Simulation summary

cubic CsLa27As26(100) slab (Pm-3m); r2SCAN+rVV10; surface energy 1.0 J/m²
SnB2O4 (Pbcn); HSE06; volume 12 Å³ per atom
orthorhombic LaScS3 (Pnma); HSE06; formation energy -2.3 eV per atom
rhombohedral Fe7Ge4 (R-3m); r2SCAN; density 7.89 g/cm³; energy above competing phases 104 meV/atom; cohesive energy 4.34 eV/atom; states at Fermi level 0.28 per eV per atom
orthorhombic SrSiO2(OH)2 (Fdd2); HSE06; calculated band gap 6.9 eV
tetragonal Sc7Pd40Sn8Si (I4/mmm); r2SCAN; density 9.67 g/cm³; energy above competing phases 38 meV/atom; cohesive energy 4.65 eV/atom; states at Fermi level 0.22 per eV per atom
Ba5Sb3 (P63/mcm); r2SCAN+rVV10; shear modulus 15 GPa; Young's modulus 38 GPa
Sc4O3N2 (Cmcm); r2SCAN; volume 11 Å³ per atom
rhombohedral Mg24IrN15(40-41) slab (R-3); r2SCAN; surface energy 1.1 J/m²
monoclinic TlIn2AlS4 (C2/c); HSE06; calculated band gap 2.5 eV
monoclinic YAsO4 (P2_1/c); r2SCAN; net magnetic moment 0.0 μB per atom
W5Mo4S30 (P3); HSE06+D3; calculated least direct gap 2.28 eV; calculated band gap with spin-orbit coupling 2.17 eV; density 4.53 g/cm³; energy above competing phases 51 meV/atom
monoclinic ordered K0.5Na0.5GaTi2O6(100) slab (C2/c); r2SCAN+rVV10; semilocal ionisation energy 4.62 eV; semilocal electron affinity 1.02 eV
hexagonal Rh3SnBi2 (P6/mmm); r2SCAN+rVV10; shear modulus 44 GPa; Young's modulus 119 GPa
MgTiPt2 (Pmmn); r2SCAN; bulk modulus 174 GPa
tetragonal AcNiBi2 (P4/nmm); PBEsol; volume 27 Å³ per atom
Pb2Hf2ZrN3 (I4/mmm); r2SCAN; calculated band gap 0.0 eV
rhombohedral Os5Si4 (R-3m); r2SCAN; density 14.48 g/cm³; energy above competing phases 150 meV/atom; cohesive energy 6.77 eV/atom; states at Fermi level 0.62 per eV per atom
orthorhombic Sc2GeS4 (Ima2); G0W0 with spin-orbit coupling; calculated band gap 2.1 eV
CaNiAs2 (Cmcm), interstitial H; r2SCAN; binding energy of one added H atom -0.62 eV; volume that one added H atom takes up 5.6 Å³; change of the cell's net moment with one H atom added 0.00 μB
tetragonal Ni14Pd2B(001) slab (I4/mmm); r2SCAN; surface energy 2.2 J/m²
KNaSr3Ir8Si8 (I4mm); r2SCAN+rVV10; volume 19 Å³ per atom
tetragonal Zn2Al2S5 (I-4m2); r2SCAN; formation energy -1.1 eV per atom
tetragonal ScTc4Ge2 (P4_2/mnm); r2SCAN; calculated band gap 0.0 eV